Computed values

Task: estimate the rev-vdW-DF2 result for trigonal InAlSeTe (P3m1, no. 156) (-0.8% biaxial strain in the (0001) plane).
Answer: strain normal to the (0001) plane 0.480 %

Task: estimate the PBE result for SnSi7C8 (R3m) (-1% biaxial strain in the (0001) plane).
Answer: strain normal to the (0001) plane 0.218 %